DFT results

Crystal; Space group; lab value; Method; Remark; Heat of formation [eV per atom]
In2Ga3Sb5; R3m, rhombohedral; -; DFT-r2SCAN; -; -0.21
B2CTe; I-42d; -; DFT (LDA); -; 0.44
Sr3Mg2Cu2As4; P-3m1; -; DFT-PBEsol; -; -0.87
TiNb2CN2; Amm2, orthorhombic; -; LAK; doubtful: it includes the strain energy of another functional's geometry; -0.94
In3AlN3Sb; R3m; -; DFT-HSE06; -; -0.04
Na2CdS2; P3m1, trigonal; -; PET-OMAD-S (machine-learned potential); -; -0.89
Ca2OsO6; P-3, trigonal; -; MACE-MPA-0 (machine-learned potential); -; -2.02
TiTa3Nb4; P4/mmm, tetragonal; -; WC; doubtful: it includes the strain energy of another functional's geometry; 0.02
Y2CN2O2; P-3m1; -; MS-B86bl; -; -2.13
HfO2; Pmn21; HfO2 (monoclinic, P21/c): formation enthalpy = -1144.7 kJ/mol (298 K); RPA@r2SCAN; doubtful: it includes the strain energy of another functional's geometry; -3.74
La2ZnGa; P4/mmm; -; DFT-r2SCAN; -; -0.48
Cs2Rb2BeP2; R-3m; -; DFT-PBEsol; -; -0.35
Cd6TeSe5; Cm; -; DFT (LDA); doubtful: it includes the strain energy of another functional's geometry; -0.48
Sr3AsIBr2; P4/mmm, tetragonal; -; PET-MAD-S 1.6 (machine-learned potential); -; -2.09
PbSn5Se6; C2/m, monoclinic; -; SCAN+rVV10; -; -0.40
HfNbSe4; P2/m; -; rVV10; -; -0.99
Mn3Al2Sn; P-3m1, trigonal; -; DFT-PBEsol; -; -0.01
In2Ga4As3NSb2; P1; -; DFT-HSE06; doubtful: it includes the strain energy of another functional's geometry; -0.23
ScAu4Sn; F-43m, cubic; -; PET-MAD-S 1.6 (machine-learned potential); -; -0.25
PbMn2O6; P-31m, trigonal; -; DFT-r2SCAN; not the ground state; -1.70
BaPt5; P6/mmm, hexagonal; -; PET-OMat-S (machine-learned potential); -; -0.50
Ta3VC2Si2; Pm; -; SOGGA; -; -0.54
Cd4MnSe2Te3; Imm2, orthorhombic; -; DFT-r2SCAN; not the ground state; -0.64
Li2AlInSe4; I-4; -; DFT (LDA); -; -0.96